## ordered LaPd2Sb1.5As0.5 (P-4m2, tetragonal), neutral lanthanum monovacancy (VLa), simulation box of 30 atoms
hybrid DFT (HSE06) results
density of states within about 0.4 eV of the Fermi level: 0.370 states/eV per atom

## AgAu3O4 (P-1, triclinic)
DFT (PBEsol) results
remark: doubtful: it relaxed to a cell whose proportions differ from the given one's by over 8%
density of states within about 0.4 eV of the Fermi level: 0.268 states/eV per atom
energy of mixing from AuO and AgO in the C2/c structure: -18.60 meV/atom

## HfZrCS (P-6m2, hexagonal), fluorine-on-sulfur substitution (FS) (next to 6 Hf), 1 out of 8
DFT (r2SCAN) results
density of states within about 0.4 eV of the Fermi level: 0.276 states/eV per atom

## Mg3Au (P31m, trigonal)
HISS results
density of states within about 0.4 eV of the Fermi level: 0.237 states/eV per atom

## LaIr6Sn4 (P-6m2, hexagonal), neutral tin monovacancy (VSn) (9-fold site), simulation box of 33 atoms
hybrid DFT (HSE06) results
density of states within about 0.4 eV of the Fermi level: 0.444 states/eV per atom

## CuZnBi (F-43m), neutral Zn-on-Bi antisite, 24-atom cell
MVS results
density of states within about 0.4 eV of the Fermi level: 0.316 states/eV per atom

## La6RuPt2Pd (R3, rhombohedral), neutral hydrogen at an interstitial site (H_i), simulation box of 30 atoms
DFT (PBEsol) results
density of states within about 0.4 eV of the Fermi level: 0.802 states/eV per atom

## HfZr2N (C2/m, monoclinic)
OFR2 results
density of states within about 0.4 eV of the Fermi level: 0.576 states/eV per atom